Simulation summary

crystal, system, functional, remark, dissociation energy at 0 K [eV]
gas-phase dissociation AlF3(py)⁺ → AlF2(py)⁺ + F, py: pyridine, ωB97M-V//ωB97X-D3(BJ), not checked against measurements, 2.08
ReO2F2 + F⁺ dissociation channel of isolated ReO2F3⁺, -, ωB97M-V//ωB97X-D3(BJ), not checked against measurements, 8.60
gas-phase dissociation GaMe(iBu)⁺ → GaMe⁺ + iBu, -, ωB97M-V//ωB97X-D3(BJ), not checked against measurements, 3.43
the gas-phase dissociation NbF4(NHMe)⁺ → NbF3(NHMe) + F⁺, -, ωB97M-V//ωB97X-D3(BJ), not checked against measurements; the ion is at best metastable, 13.51
O⁻ + WF2 dissociation channel of isolated WOF2⁻, -, ωB97M-V//ωB97X-D3(BJ), "not checked against measurements; unsure, as CCSD(T) disagrees; a ground state's spin is unsure", 7.27
MoOCl2 + Cl⁺ dissociation channel of isolated MoOCl3⁺, -, ωB97M-V//ωB97X-D3(BJ), not checked against measurements, 7.36
loss of OH from gas-phase AsH(OH)⁺ to form AsH⁺, -, ωB97M-V//ωB97X-D3(BJ), not checked against measurements, 4.44
gas-phase dissociation AcOnBu⁺ (rearranged) → nBu + OAc⁺ (rearranged), parent molecule: butyl acetate, ωB97M-V//ωB97X-D3(BJ), not checked against measurements, 2.57